Calculations on the initial uptake of Mo(CO)6 after the inhibitor butyl(dimethylamino)dimethylsilane (100 Pa; a layer with a one-molecule gap in each cell wherever it stays) on W(110) (bare) against a-Si$_{3}$N$_{4}$ terminated by NH$_{2}$ at 4.3 per nm² and NH at 4.3 per nm² (p$_{precursor}$ = 10 Pa) with transition-state theory on rev-vdW-DF2//r2SCAN+rVV10 (no better than guessing on published processes) (remark: this method missed its lab check on sticking probabilities; first steps on ideal surfaces, not a film's selectivity; one patch of a glass that a learned potential made; the slab has a lower form; this approach missed its lab check on selectivity; uptake on W(110) is rough) yield a log10(R_W(110)/R_Si$_{3}$N$_{4}$) for uptake at 150 °C of 13.2, a log10(R_W(110)/R_Si$_{3}$N$_{4}$) for uptake at 250 °C of 11.5 and a log10(R_W(110)/R_Si$_{3}$N$_{4}$) for uptake at 350 °C of 10.3.